Computed values

Fe3CoPt3Ni5 (space group Pmm2)
functional: PET-OMat-S (machine-learned potential)
lowest zone-center optical phonon frequency (negative if imaginary): 78.17 cm^-1

delta-hafnium nitride, +1.2% (001) biaxial strain
functional: optB88-vdW
lowest zone-center optical phonon frequency (negative if imaginary): 460.3 cm^-1

PbSn<sub>2</sub>C<sub>3</sub> (space group P3m1)
functional: GGA-PBEsol
lowest zone-center optical phonon frequency (negative if imaginary): 66.34 cm^-1

In<sub>3</sub>SbAs<sub>2</sub> (space group P3m1)
functional: PET-OMAD-S (machine-learned potential)
lowest zone-center optical phonon frequency (negative if imaginary): 31.64 cm^-1

ThB<sub>2</sub>C (space group R-3m)
functional: r²SCAN
lowest zone-center optical phonon frequency (negative if imaginary): 95.96 cm^-1

In7PAs6 (space group R3)
functional: GGA-PBEsol
lowest zone-center optical phonon frequency (negative if imaginary): 54.78 cm^-1

boron nitride (space group P-6m2), +1% (0001) biaxial strain
functional: rev-vdW-DF2
lowest zone-center optical phonon frequency (negative if imaginary): 52.12 cm^-1

MoNi (space group P4/mmm)
functional: GGA-PBEsol
lowest zone-center optical phonon frequency (negative if imaginary): 184.4 cm^-1

MoP (space group P-6m2), -3% biaxial strain in the (10-10) plane
functional: GGA-PBE
lowest zone-center optical phonon frequency (negative if imaginary): 416.6 cm^-1

calcium nitride hydride (space group P-3m1), strained +1.5% in shear between [11-20] and [1-100]
functional: PW91
lowest zone-center optical phonon frequency (negative if imaginary): 178.1 cm^-1

TiSiO4 (space group Cmmm)
functional: PET-MAD-S 1.6 (machine-learned potential)
lowest zone-center optical phonon frequency (negative if imaginary): 113.8 cm^-1

2H-WSe2 (space group P63/mmc), +3.6% biaxial strain in the (0001) plane
functional: PBE+D3(BJ)
lowest zone-center optical phonon frequency (negative if imaginary): 24.36 cm^-1

ordered Sn<sub>0.25</sub>Si<sub>0.25</sub>Ge<sub>0.5</sub> (space group Pmm2), external pressure of 4 GPa
functional: GGA-PBE
lowest zone-center optical phonon frequency (negative if imaginary): 53.96 cm^-1

GeSi<sub>2</sub> (space group I-4m2), -1% uniaxial strain parallel to [001]
functional: GGA-PBE
lowest zone-center optical phonon frequency (negative if imaginary): 98.53 cm^-1

NbHfO4 (space group R-3m)
functional: SevenNet-l3i5 (machine-learned potential)
lowest zone-center optical phonon frequency (negative if imaginary): 64.51 cm^-1

InTe (space group R3m)
functional: PBE+D4
lowest zone-center optical phonon frequency (negative if imaginary): 31.43 cm^-1

ZnHfP2 (space group R3m)
functional: GGA-PBE
lowest zone-center optical phonon frequency (negative if imaginary): 46.37 cm^-1
mean clamped-ion dielectric constant: 11.93
directionally averaged long-wavelength refractive index: 3.453

Zn3SSe2 (space group I-4m2), -3% uniaxial strain along [001], other dimensions held
functional: Stillinger-Weber (force field)
lowest zone-center optical phonon frequency (negative if imaginary): 96.44 cm^-1

Ge<sub>5</sub>Si (space group P3m1), +0.75% (11-20) biaxial strain
functional: GFN1-xTB (tight binding)
lowest zone-center optical phonon frequency (negative if imaginary): 48.97 cm^-1

ordered In<sub>0.5</sub>GaAl<sub>0.5</sub>O<sub>3</sub> (space group Cm)
functional: MACE-MPA-0+D3(BJ) (machine-learned potential)
lowest zone-center optical phonon frequency (negative if imaginary): 68.13 cm^-1

Ag2TaNbO6 (space group R-3)
functional: MACE-MPA-0+D3(BJ) (machine-learned potential)
lowest zone-center optical phonon frequency (negative if imaginary): -93.84 cm^-1

InGaNAs (space group R3m)
functional: MACE-MPA-0 (machine-learned potential)
lowest zone-center optical phonon frequency (negative if imaginary): 66.15 cm^-1

hcp indium
functional: optB88-vdW
lowest zone-center optical phonon frequency (negative if imaginary): 32.10 cm^-1

ordered CuGa<sub>0.5</sub>In<sub>0.5</sub>O<sub>2</sub> (space group P-3m1)
functional: MACE-MPA-0 (machine-learned potential)
lowest zone-center optical phonon frequency (negative if imaginary): 44.70 cm^-1